Crystal; Case; Functional; Remark; Result
a Si dangling bond (backed by three Si) near the interface of Al-doped HfO2/SiO2 on Si(001); 0.7 Å into the Si from interface 4, the lower (001) face of Si against SiO2; TASK; "one site in one model; the same calculation in HSE06 failed its lab check"; U_eff (q = 0) 1.03 eV
O-vacancy defect near the interface between SiO₂ and Si(111); within a-SiO₂, 3.8 Å beyond interface 2, first shell of 2 Si; TASK; "one site in one model; the same calculation in HSE06 missed its lab check"; U_eff (q = +1) -1.57 eV
an O vacancy near the interface of Al2O3 on 4H-SiC(0001); 2.2 Å into the amorphous Al2O3 from interface 2, the C face, (000-1), of 4H-SiC against Al2O3, at a site bonded to 3 Al; TASK; "one site in one model; includes a wider rearrangement of the stack; not converged with the cell's size; a lower structure may be missing; the same calculation in HSE06 missed its lab check"; U_eff (q = +1) -0.03 eV
near-interface O vacancy in SiO₂/GaN(11̄00); within a-SiO₂, 5.4 Å beyond interface 2, first shell of 2 Si; r2SCAN; "one site in one model; the same calculation in HSE06 missed its lab check"; U_eff (q = +1) -0.63 eV
O_i in a-In-Ga-O (In:Ga = 1:2); site hosting a peroxide anion at net defect charge 0, cation–O distances 1.95 Å (Ga) and 2.25 Å (In) for one atom, 1.97 Å (Ga) and 2.30 Å (In) for the other; DD-PBE0; "a learned potential made the glass; not checked against measurements, and a related check on crystals missed; a single hole may be bound too weakly; one site in one model; includes a lasting rearrangement of the glass; a lower form of another sort isn't counted"; effective electron correlation energy (U) -0.99 eV
interstitial H near the interface of nitrided SiO2 on 4H-SiC(11-20); 5.5 Å inside a-SiO₂ from interface 1, coordinated by 1 O (q = +1) or 1 Si (q = -1); HISS; "one site in one model; its depth differs with its charge; the same calculation in HSE06 missed its lab check"; U_eff (q = 0) -1.18 eV
O_i in a-Ga-Zn-O (Ga:Zn = 2:1); at a site where it rests at charge 0 as a peroxide ion, with O bonded to Ga at 1.89 Å, Ga at 2.00 Å, Zn at 2.45 Å, and O bonded to Zn at 1.97 Å, Ga at 2.07 Å; HSE06 (relaxed in HSE06); "a learned potential made the glass; not checked against measurements, and a related check on crystals missed; one site in one model"; effective electron correlation energy (U) -0.94 eV
interstitial O in amorphous In-Ga-Zn-O with an In:Ga:Zn atomic ratio of 3:2:1; at a site where it rests at charge 0 as a peroxide ion, with O bonded to In at 2.11 Å, In at 2.34 Å, In at 2.56 Å, and O bonded to In at 2.17 Å, In at 2.26 Å, In at 2.31 Å; r2SCAN; "a learned potential made the glass; not checked against measurements, and a related check on crystals missed; a single hole may be bound too weakly; one site in one model; includes a lasting rearrangement of the glass"; effective electron correlation energy (U) -0.26 eV
self-trapped holes (a peroxide at charge +2) in amorphous InGaZnO4 (cooled at 3 K/ps); mean over sites at the top of the valence band; HSE06 (relaxed in HSE06); "a learned potential made the glass; not checked against measurements, and a related check on crystals missed"; effective electron correlation energy (U) -0.77 eV
N_O in amorphous In-Ga oxide (In:Ga = 1:5); at the oxygen site whose three bonds to gallium measured 1.83, 1.95 and 1.95 Å before defect formation; HSE06 (relaxed in HSE06); "a learned potential made the glass; not checked against measurements, and a related check on crystals missed; one site in one model"; effective electron correlation energy (U) 0.53 eV
hydrogen interstitial close to the amorphous HfO₂/amorphous Al₂O₃ interface; 1.9 Å inside a-Al₂O₃ from interface 2, coordinated by 1 O (q = +1) or 2 Hf (q = -1); HISS; "one site in one model; the H stays a proton, with its electrons on the stack's own atoms; its depth differs with its charge; the same calculation in HSE06 missed its lab check"; U_eff (q = 0) -2.24 eV
Ga vacancy near the interface of Al2O3 on GaN(0001); interface 1: Ga-polar GaN(0001) against Al₂O₃, site 6.1 Å into GaN with 4 N neighbours; r2SCAN; "one site in one model; a broken-symmetry spin state; the same calculation in HSE06 missed its lab check"; U_eff (q = 0) 0.90 eV
interstitial O in amorphous In-Ga-Zn oxide (In:Ga:Zn = 10:1:1); mean over sites; HSE06 (relaxed in HSE06); "a learned potential made the glass; not checked against measurements, and a related check on crystals missed"; effective electron correlation energy (U) -0.67 eV
substitutional N at the O site in a-InGaZnO with In:Ga:Zn = 2:2:1; at an O site with original bond lengths of 1.83 and 1.99 Å (Ga–O) and 2.14 Å (In–O); HISS; "a learned potential made the glass; not checked against measurements, and a related check on crystals missed; a single hole may be bound too weakly; one site in one model"; effective electron correlation energy (U) 1.16 eV
interstitial H near the interface of amorphous Al2O3 on amorphous InGa3Zn2O8; 1.4 Å into the amorphous InGa3Zn2O8 from interface 2, bonded to 1 O at charge +1, bonded to 2 Ga at charge -1; HSE06; "one site in one model; this method missed its lab check"; U_eff (q = 0) -3.42 eV
substitutional N at the O site in a-InGaZnO with In:Ga:Zn = 5:1:3; original O-site coordination: 1 Ga + 3 In at 1.88, 2.16, 2.18 and 2.23 Å, respectively; HSE06 (relaxed in HSE06); "a learned potential made the glass; not checked against measurements, and a related check on crystals missed; one site in one model"; effective electron correlation energy (U) -0.10 eV
interstitial O in amorphous In-Ga-Zn-O with an In:Ga:Zn atomic ratio of 1:4:1; at a site where it rests at charge 0 as a peroxide ion, with O bonded to Zn at 1.96 Å, Ga at 2.08 Å, and O bonded to Ga at 1.88 Å, Zn at 2.08 Å; r2SCAN; "a learned potential made the glass; not checked against measurements, and a related check on crystals missed; a single hole may be bound too weakly; one site in one model"; effective electron correlation energy (U) -0.10 eV
interstitial O near the interface of amorphous Al2O3 on amorphous InGaZnO4; 5.3 Å into the amorphous InGaZnO4 from interface 2, bonded to 1 Ga + 1 O + 1 Zn at charge +2, bonded to 1 Ga + 2 In at charge -2; r2SCAN; "one site in one model; the defect moves or rebonds away from this site; its depth differs with its charge; the same calculation in HSE06 missed its lab check"; U_eff (q = +1) 0.69 eV
Ga dangling bond with two As and one O back-bond near the Al₂O₃/Ga-terminated GaAs(001) interface; in the GaAs layer, 0.5 Å from its lower cation-terminated (001) boundary with Al₂O₃ (interface 2); TASK; "one site in one model; the same calculation in HSE06 failed its lab check on Si and SiC"; U_eff (q = 0) 0.43 eV
oxygen interstitial close to the amorphous Al₂O₃/amorphous InGaZn₄O₇ interface; 0.3 Å into the amorphous Al2O3 from interface 2, bonded to 1 Al + 1 O at charge 0, bonded to 2 Al + 1 Ga at charge -2; HSE06; "one site in one model; not converged with the cell's size; this method missed its lab check"; U_eff (q = -1) -0.41 eV
hydrogen interstitial close to the amorphous HfO₂/amorphous SiO₂ interface; 2.3 Å inside a-SiO₂ from interface 2, coordinated by 1 O (q = +1) or 1 Si (q = -1); HSE06; "one site in one model; includes a wider rearrangement of the stack; the H stays a proton, with its electrons on the stack's own atoms; not converged with the cell's size; its depth differs with its charge; this method missed its lab check"; U_eff (q = 0) -2.77 eV
interstitial H near the Si₃N₄/Si(001) interface; 1.0 Å deep in the Si from interface 1, bonds to 1 N at charge +1 vs. 1 Si at charge -1; r2SCAN; "one site in one model; the same calculation in HSE06 missed its lab check"; U_eff (q = 0) -0.52 eV
self-trapped holes (a peroxide at charge +2) in amorphous In2O3; on atoms within a few Å of an O site at the top of the valence band, originally bonded to In at 2.06 Å, In at 2.12 Å, In at 2.35 Å; r2SCAN; "a learned potential made the glass; not checked against measurements, and a related check on crystals missed; a single hole may be bound too weakly; one site in one model"; effective electron correlation energy (U) -0.63 eV
N_O in amorphous Ga-Zn oxide (Ga:Zn = 5:1); at the oxygen site whose three bonds to gallium measured 1.79, 1.88 and 1.91 Å before defect formation; DD-PBE0; "a learned potential made the glass; not checked against measurements, and a related check on crystals missed; a single hole may be bound too weakly; one site in one model"; effective electron correlation energy (U) 0.20 eV
substitutional N at the O site in a-InGaZnO with In:Ga:Zn = 4:2:3; parent site O, CN = 3: Ga (1.85 Å), In (2.09 Å), In (2.14 Å); HSE06 (relaxed in HSE06); "a learned potential made the glass; not checked against measurements, and a related check on crystals missed; one site in one model; includes a lasting rearrangement of the glass"; effective electron correlation energy (U) 0.75 eV
interstitial O in amorphous In-Ga-Zn oxide (In:Ga:Zn = 2:1:3); at a site where it rests at charge 0 as a peroxide ion, with O bonded to Zn at 2.14 Å, In at 2.27 Å, In at 2.34 Å, and O bonded to Zn at 2.06 Å, Zn at 2.07 Å, Ga at 2.23 Å; HSE06; "a learned potential made the glass; not checked against measurements, and a related check on crystals missed; a single hole may be bound too weakly; one site in one model; includes a lasting rearrangement of the glass"; effective electron correlation energy (U) -1.02 eV
interstitial O in amorphous In-Ga-Zn-O with an In:Ga:Zn atomic ratio of 2:1:2; site hosting a peroxo group at net defect charge 0, with Ga–O (1.98 Å) and In–O (2.24 Å) bonds to one atom and two Zn–O bonds (1.95, 1.99 Å) to the other; HSE06 (relaxed in HSE06); "a learned potential made the glass; not checked against measurements, and a related check on crystals missed; one site in one model; a lower form of another sort isn't counted"; effective electron correlation energy (U) -1.29 eV
intact O₂ molecule in the interstitial space of amorphous In–Ga–Zn oxide (In/Ga/Zn = 1/3/6); cavity-adjacent position occupied in the 0 charge state by spin-triplet O₂, both O atoms uncoordinated by metal; DD-PBE0; "a learned potential made the glass; not checked against measurements, and a related check on crystals missed; one site in one model"; effective electron correlation energy (U) -0.39 eV
N_O in amorphous In-Zn oxide (In:Zn = 1:3); O site originally coordinated by three Zn at 1.95, 2.00 and 2.03 Å and one In at 2.05 Å; r2SCAN; "a learned potential made the glass; not checked against measurements, and a related check on crystals missed; a single hole may be bound too weakly; one site in one model"; effective electron correlation energy (U) 0.17 eV
an O vacancy near the interface of HfO2/SiO2 on Si0.75Ge0.25(001) strained to Si; 2.2 Å into the amorphous SiO2 from interface 1, the upper (001) face of Si0.75Ge0.25 against SiO2, at a site bonded to 2 Si; HSE06; "one site in one model; not converged with the cell's size; this method missed its lab check"; U_eff (q = +1) 0.07 eV
intact O₂ molecule in the interstitial space of amorphous In–Ga–Zn oxide (In/Ga/Zn = 3/1/1); averaged over sites lining the voids; HISS; "a learned potential made the glass; not checked against measurements, and a related check on crystals missed"; effective electron correlation energy (U) 0.32 eV
interstitial H near the interface of SiO2 on Si0.75Ge0.25(001) strained to Si; 1.9 Å into the amorphous SiO2 from interface 2, bonded to 1 O at charge +1, bonded to 1 Si at charge -1; r2SCAN; "one site in one model; a lower state of another sort isn't counted; the H stays a proton, with its electrons on the stack's own atoms; its depth differs with its charge; the same calculation in HSE06 missed its lab check"; U_eff (q = 0) -0.37 eV